Within r2SCAN+rVV10, a bilayer of H-WSeTe (Se-W-Te from the bottom) sliding from AbA BaB to AbA CbC stacking (sites lettered from the bottom, anions in capitals) (remark: not checked against measurements) is found to have a magnitude of the electrostatic potential step across a lone H-WSeTe layer on this lattice of 0.748 V, a change in the electrostatic potential discontinuity, top-side minus bottom-side vacuum of -42.7 mV, a switchable out-of-plane polarization P_2D (half the absolute change in dipole per area) of 0.189 pC/m, an AbA BaB interlayer binding energy of 22.54 meV/Å^2, a sliding energy barrier from AbA BaB stacking of 32.92 meV per unit cell and a sliding energy barrier per unit area from AbA BaB stacking of 3.252 meV/Å^2.